Simulation summary

Ti12In2TlSn (P-6m2), +1.5% uniaxial strain along [0001]; DFT-PBE (remark: doubtful: it includes the strain energy of another functional's geometry); energy relative to the unstrained cell -1.983 meV/atom
AgCoO2 (silver cobalt oxide) (R-3m), uniaxial strain ε = +1.5% along [0001]; PBE+U; energy relative to the unstrained cell 2.668 meV/atom; uniaxial stress, positive in tension 5.207 GPa
In4GaAl2P7 (indium gallium aluminum phosphide) (R3m), uniaxial strain ε = -3% along [0001]; MACE-MPA-0+D3(BJ) (machine-learned potential); energy relative to the unstrained cell 8.237 meV/atom; uniaxial stress, positive in tension -3.706 GPa
Pb2ZrTiO6 (PZT 50/50) (P4mm), uniaxial strain ε = -1% along [100]; DFT-PBE; energy relative to the unstrained cell 0.262 meV/atom; uniaxial stress, positive in tension -0.817 GPa
SiO2 (silica) (P6_222), biaxially strained by -3% in the (0001) plane; Tersoff (force field); energy relative to the unstrained cell 8.250 meV/atom; mean in-plane stress, positive in tension -3.043 GPa
AuAg2In intermetallic (P3m1), biaxially strained by +2.4% in the (11-20) plane; DFT-PBEsol (remark: doubtful: it includes the strain energy of another functional's geometry); energy relative to the unstrained cell 11.12 meV/atom
ZrSe3 (zirconium triselenide) (P2_1/m), [010] axis strained by +2%, remaining dimensions unchanged; r2SCAN+D3(BJ); energy relative to the unstrained cell 3.720 meV/atom; uniaxial stress, positive in tension 2.510 GPa
Mg3CTe (Pm-3m), +2.4% biaxial strain in the (001) plane; DFT (LDA); energy relative to the unstrained cell 8.981 meV/atom; mean in-plane stress, positive in tension 3.421 GPa
Zn3InAlO6 (zinc indium aluminum oxide) (R3m), uniaxial strain ε = +2% along [0001]; PET-MAD-S 1.6 (machine-learned potential); energy relative to the unstrained cell 2.978 meV/atom; uniaxial stress, positive in tension 4.198 GPa
NaTaSO2 (P4/mmm), -2% biaxial strain in the (110) plane; DFT (LDA); energy relative to the unstrained cell 11.05 meV/atom; mean in-plane stress, positive in tension -5.900 GPa
SnHfS3 (tin hafnium sulfide) (Pnma), uniaxial strain ε = -3% along [010]; SevenNet-l3i5 (machine-learned potential); energy relative to the unstrained cell 5.676 meV/atom; uniaxial stress, positive in tension -2.444 GPa
Ga5AlAs6 (gallium aluminum arsenide) (P3m1), uniaxial strain ε = +0.8% along [1-100]; PET-OMAD-S (machine-learned potential); energy relative to the unstrained cell 0.470 meV/atom; uniaxial stress, positive in tension 0.810 GPa
CN4Ti5 (R-3m), biaxially strained by -2% in the (11-20) plane; GFN1-xTB (tight binding); energy relative to the unstrained cell 9.632 meV/atom; mean in-plane stress, positive in tension -8.607 GPa
AlGaO3 (R3c), -1% biaxial strain in the (11-20) plane; MACE-MPA-0 (machine-learned potential); energy relative to the unstrained cell 2.408 meV/atom; mean in-plane stress, positive in tension -4.202 GPa
HfWO4 (hafnium tungsten oxide) (Pc), biaxially strained by -0.5% in the (001) plane; MACE-MPA-0 (machine-learned potential); energy relative to the unstrained cell 0.571 meV/atom; mean in-plane stress, positive in tension -1.488 GPa
LiFe6Ga4 intermetallic (R-3m), biaxially strained by -3% in the (0001) plane; DFT-PBEsol (remark: doubtful); energy relative to the unstrained cell 30.75 meV/atom
Ba2SrTi3O9 (Cmmm), +1% biaxial strain in the (001) plane; rigid-ion Morse (force field); energy relative to the unstrained cell 1.674 meV/atom; mean in-plane stress, positive in tension 2.113 GPa
21R-silicon carbide, uniaxial strain ε = +1.5% along [1-100]; Tersoff (force field); energy relative to the unstrained cell 3.500 meV/atom; uniaxial stress, positive in tension 7.379 GPa
SSeSn, freestanding sheet, εyy = +1.5%, other strain components zero, y in-plane and ⊥ shortest lattice vector; DFT-PBE; energy relative to the unstrained cell 1.587 meV/atom; uniaxial stress, positive in tension 0.918 N/m
KLiTa2O6 (potassium lithium tantalum oxide) (C2), biaxially strained by +1% in the (010) plane; SevenNet-0 (machine-learned potential); energy relative to the unstrained cell 1.113 meV/atom; mean in-plane stress, positive in tension 1.232 GPa
PbSeSnTe (R3m), (0001) in-plane biaxial strain of -3.6%, no out-of-plane cell relaxation; DFT-PBE; energy relative to the unstrained cell 27.85 meV/atom; mean in-plane stress, positive in tension -4.148 GPa
SSe5Sn3 (R3), biaxially strained by +1.5% in the (0001) plane; PET-OMAD-S+D3(BJ) (machine-learned potential); energy relative to the unstrained cell 2.958 meV/atom; mean in-plane stress, positive in tension 1.344 GPa
CoNi2B3 (Amm2), +2% biaxial strain in the (001) plane; SevenNet-l3i5 (machine-learned potential); energy relative to the unstrained cell 5.792 meV/atom; mean in-plane stress, positive in tension 5.749 GPa
GeScSbTe4 (R3m), +1.6% biaxial strain in the (0001) plane, other dimensions held; DFT (LDA); energy relative to the unstrained cell 4.533 meV/atom; mean in-plane stress, positive in tension 1.590 GPa